Simulation summary

With r²SCAN, we obtain for a neutral Sr vacancy in SrSi2 (space group P4132) (24-atom cell) a calculated gap between filled and empty levels of 0.000 eV.

With revTPSS, we obtain for B1 CdO a calculated gap between filled and empty levels of 0.000 eV.

With PBEsol, we obtain for ordered Ga0.5Al0.5Sb (space group P3m1) a calculated gap between filled and empty levels of 0.142 eV.

Calculations on a neutral Sb vacancy (site 4 of 5) in Al6Sb5As (space group Pm) (24-atom cell) with PBEsol yield a calculated gap between filled and empty levels of 0.000 eV.

Calculations on KYF2I2 (space group R3m) with LDA yield a calculated gap between filled and empty levels of 0.328 eV.

With LAK, we obtain for an As atom occupying a Se lattice site (As_{Se}) (next to 3 Cd and 1 Mg) in ordered Mg0.25Cd0.5Zn0.25Se (space group R3m) (25% As) a calculated gap between filled and empty levels of 0.000 eV.

With revPBE+D3(BJ), we obtain for a Ge atom occupying a Ga lattice site (Ge_{Ga}) in ordered Ga0.5In0.5As0.5Sb0.5 (space group Pmm2) (12.5% Ge) a calculated gap between filled and empty levels of 0.000 eV.

Calculations on a neutral Si vacancy (site 1 of 3) in open-framework Si (Si24) (space group Cmcm) (36-atom cell) with LDA (remark: doubtful: the moment doesn't fit the electron count, so bands are partly filled on this k-mesh) yield a calculated gap between filled and empty levels of 0.000 eV.

Calculations on SrIn2P2 (space group P6_3/mmc) with PBE+D3(BJ) yield a calculated gap between filled and empty levels of 0.179 eV.

With PBE, we obtain for a neutral Se vacancy (V_{Se}) (site 1 of 4) in Cd5ZnSe6 (space group R3) (24-atom cell) a calculated gap between filled and empty levels of 1.096 eV.

With r²SCAN, we obtain for a Hg atom occupying a Ga lattice site (Hg_{Ga}) (site 1 of 4) in ordered In0.25Ga0.5Al0.25As (space group R3m) (1 in 12) a calculated gap between filled and empty levels of 0.000 eV.

With r2SCAN+D4, we obtain for a neutral Hg self-interstitial (Hg_{i}) in cinnabar-type HgTe (under +2.25% of biaxial strain in the (0001) plane, 24-atom cell) a calculated gap between filled and empty levels of 0.000 eV.

With LDA, we obtain for ordered MoSSe0.5Te0.5 (space group P3m1) a calculated gap between filled and empty levels of 0.029 eV.

Calculations on S substituting for Sb (site 2 of 2) in Ga3As2Sb (space group P3m1) (1 in 6) with LDA yield a calculated gap between filled and empty levels of 0.000 eV.

With PBE, we obtain for an As atom occupying a Si lattice site (As_{Si}) (site 8 of 9) in ordered Ge0.1Si0.9 (space group R3m) (11.1% As) a calculated gap between filled and empty levels of 0.000 eV.

Calculations on a C atom occupying a Ge lattice site (C_{Ge}) (next to 2 Si and 2 Sn) in ordered Sn0.125Si0.375Ge0.5 (space group Amm2) (1 in 16) with LDA yield a calculated gap between filled and empty levels of 0.053 eV.

Calculations on a neutral Se vacancy (V_{Se}) (site 3 of 3) in ordered SbTe0.5Se0.5 (space group P3m1) (36-atom cell) with HSE06 yield a calculated gap between filled and empty levels of 0.086 eV.

With r2SCAN+D3(BJ)-ATM, we obtain for a Br atom occupying a Se lattice site (Br_{Se}) in ordered InTe0.5Se0.25S0.25 (space group P3m1) (1 in 4) a calculated gap between filled and empty levels of 0.000 eV.

With PBEsol, we obtain for a neutral In vacancy (V_{In}) (site 1 of 5) in In5GaAs5Sb (space group P3m1) (48-atom cell) (remark: doubtful: the moment doesn't fit the electron count, so bands are partly filled on this k-mesh) a calculated gap between filled and empty levels of 0.000 eV.

With rVV10, we obtain for a Mn atom occupying a Zn lattice site (Mn_{Zn}) (site 2 of 2) in MgHg3Zn2O6 (space group P3m1) (1 in 6) (remark: doubtful: the moment doesn't fit the electron count, so bands are partly filled on this k-mesh) a calculated gap between filled and empty levels of 0.000 eV.

With optB88-vdW, we obtain for a Sn atom occupying a Sb lattice site (Sn_{Sb}) (next to 1 Al and 3 Ga) in ordered In0.2Ga0.4Al0.4Sb (space group R3m) (1 in 20) a calculated gap between filled and empty levels of 0.000 eV.

With PBE, we obtain for Ag substituting for Ni in Y2PtNiBi2 (space group R3m) (1 in 4) a calculated gap between filled and empty levels of 0.000 eV.

Calculations on an As atom occupying a Ge lattice site (As_{Ge}) in ordered Ge0.125Si0.875 (space group Pm) (1 in 4) with PBEsol yield a calculated gap between filled and empty levels of 0.000 eV and a calculated widest gap near the Fermi level of 0.250 eV.

With r²SCAN, we obtain for Bi substituting for Sn in rock-salt SnSe (space group Fm-3m) (12.5% Bi) a calculated gap between filled and empty levels of 0.000 eV.

Calculations on a Sb atom occupying a Mo lattice site (Sb_{Mo}) (site 3 of 4) in ordered MoS1.75Se0.25 (space group P3m1) (1 in 16) with r2SCAN+rVV10 (remark: doubtful: the moment doesn't fit the electron count, so bands are partly filled on this k-mesh) yield a calculated gap between filled and empty levels of 0.000 eV.

With rev-vdW-DF2+U, we obtain for a vanadium atom occupying a Mo lattice site (next to 3 S and 3 Se) in ordered MoS0.5SeTe0.5 (space group P3m1) (25% V) a calculated gap between filled and empty levels of 0.000 eV.

Calculations on a neutral Sb-on-Ga antisite (Sb_{Ga}) (site 1 of 2) in ordered Ga0.4Al0.6Sb (space group R3m) (30-atom cell) with PBE yield a calculated gap between filled and empty levels of 0.000 eV.

Calculations on a Cd atom occupying an In lattice site (Cd_{In}) in TlInP2 (space group Cm) (under -2% of biaxial strain in the (11-20) plane ({110} on the underlying cubic axes), 1 in 9) with r²SCAN yield a calculated gap between filled and empty levels of 0.000 eV.

With PBE+D3(BJ), we obtain for a neutral Hf self-interstitial (Hf_{i}) in ordered HfS0.5Se1.5 (space group P3m1) (24-atom cell) a calculated gap between filled and empty levels of 0.000 eV.

With PBE, we obtain for a Nb atom occupying a W lattice site (Nb_{W}) in a sheet of Cu2WP2Cl2 (1 in 4) a calculated gap between filled and empty levels of 0.298 eV.

With r2SCAN+rVV10, we obtain for a Pb atom occupying an In lattice site (Pb_{In}) (site 2 of 3) in ordered In0.75Ga0.25Te (space group P3m1) (1 in 12) (remark: doubtful: the moment doesn't fit the electron count, so bands are partly filled on this k-mesh) a calculated gap between filled and empty levels of 0.000 eV.

Calculations on a P atom occupying an As lattice site (P_{As}) (site 1 of 5) in In3Ga3As5Sb (space group P3m1) (1 in 20) with HSE06 yield a calculated gap between filled and empty levels of 0.000 eV.